When titanium nitride fluoride (I4_1md) is calculated with r2SCAN+D4, the density is 3.64 g/cm³ and the energy above competing phases is 180 meV/atom. We ran r²SCAN on sodium tetrafluoroaurate (P4/mbm) and found that its density is 5.87 g/cm³ and its cohesive energy is 3.23 eV/atom. When NaAuF4 (KBrF4 type, I4/mcm) is measured, the density is 5.88 g/cm³ (powder, X-ray density). When Ca1 Se2 Sn1 (R-3m) is calculated with r²SCAN, the density is 4.84 g/cm³, the energy above competing phases is 72 meV/atom and the cohesive energy is 3.92 eV/atom. We ran r2SCAN+rVV10 on In3Te4I (Cm) and found that its density is 5.49 g/cm³, its energy above competing phases is 8 meV/atom and its cohesive energy is 2.88 eV/atom. When Ba1 S6 Sr1 Te2 (R3) is calculated with r²SCAN, the density is 3.67 g/cm³, the energy above competing phases is 44 meV/atom and the cohesive energy is 3.60 eV/atom. When glaserite-type K3ScV2O8 is calculated with r²SCAN, the density is 3.06 g/cm³, the energy above competing phases is -32 meV/atom and the cohesive energy is 5.53 eV/atom. When Cu3 Mg2 Zn1 (R-3m) is calculated with r²SCAN, the density is 5.84 g/cm³, the energy above competing phases is -6 meV/atom, the cohesive energy is 2.94 eV/atom and the states at Fermi level is 0.36 per eV per atom. We ran r2SCAN+rVV10 on Sb3 Sn1 Zr2 (Pmc2_1) and found that its density is 7.74 g/cm³, its energy above competing phases is -8 meV/atom, its cohesive energy is 4.61 eV/atom and its states at Fermi level is 0.29 per eV per atom. When Au1 Cs1 H3 (I4/mmm) is calculated with r2SCAN+rVV10, the density is 6.22 g/cm³, the energy above competing phases is -4 meV/atom and the cohesive energy is 2.58 eV/atom. We ran r²SCAN on Lu1 O6 Sb1 Sr2 (Fm-3m) and found that its density is 6.76 g/cm³, its energy above competing phases is 36 meV/atom and its cohesive energy is 5.67 eV/atom. In experiments on Lu1 O6 Sb1 Sr2 (Fm-3m), the density is 6.9 g/cm³ (cubic). We ran r2SCAN+rVV10 on Cu1 K2 Nb1 Se4 (Fddd) and found that its density is 4.02 g/cm³, its energy above competing phases is -5 meV/atom and its cohesive energy is 4.03 eV/atom. When Si3 Th2 Y3 (P6_3/mcm) is calculated with r²SCAN, the density is 6.51 g/cm³, the cohesive energy is 5.44 eV/atom and the states at Fermi level is 0.724 per eV per atom. When Hg2 I1 In1 Se3 (P1) is calculated with r2SCAN+rVV10, the density is 6.80 g/cm³, the energy above competing phases is 38 meV/atom and the cohesive energy is 2.37 eV/atom. We ran r2SCAN+rVV10 on octalithium stannate (R-3) and found that its density is 3.48 g/cm³, its energy above competing phases is -17 meV/atom and its cohesive energy is 4.30 eV/atom. When HgGa2Se4 (I-42m) is calculated with r2SCAN+rVV10, the density is 6.16 g/cm³, the energy above competing phases is 14 meV/atom and the cohesive energy is 3.10 eV/atom. As measured, HgGa2Se4 (defect chalcopyrite, I-4) has a density of 6.18 g/cm³. When In10 Pb3 Te3 (P4/mmm) is calculated with r2SCAN+rVV10, the density is 7.72 g/cm³, the cohesive energy is 2.84 eV/atom and the states at Fermi level is 0.33 per eV per atom. When Na1 S4 V2 (C2/m) is calculated with GGA-PBEsol, the density is 3.35 g/cm³ and the states at Fermi level is 0.57 per eV per atom. When Ni3 O4 (Cmmm) is calculated with r²SCAN, the density is 5.84 g/cm³ and the cohesive energy is 4.73 eV/atom. We ran r²SCAN on Li1 N2 (P6_3/mmc) and found that its density is 2.00 g/cm³ and its states at Fermi level is 0.371 per eV per atom. When Au4 Ti1 (I4/m) is calculated with r²SCAN, the density is 16.32 g/cm³, the energy above competing phases is -14 meV/atom, the cohesive energy is 3.95 eV/atom and the states at Fermi level is 0.36 per eV per atom. When K2PdCl4 (P4/mmm) is calculated with GGA-PBE, the density is 2.50 g/cm³, the energy above competing phases is -54 meV/atom and the cohesive energy is 3.02 eV/atom. When it is measured, the density is 2.67 g/cm³ (298 K). When Hg2 O8 Te2 W1 (P-1) is calculated with r²SCAN, the density is 6.56 g/cm³, the energy above competing phases is 45 meV/atom and the cohesive energy is 4.03 eV/atom. We ran r2SCAN+rVV10 on Cl1 Mo1 Nb1 O5 (Cm) and found that its density is 4.33 g/cm³, its energy above competing phases is 68 meV/atom and its cohesive energy is 5.80 eV/atom. When Lu1 Na1 S1 Se1 (R3m) is calculated with r²SCAN, the density is 5.57 g/cm³ and the cohesive energy is 4.73 eV/atom.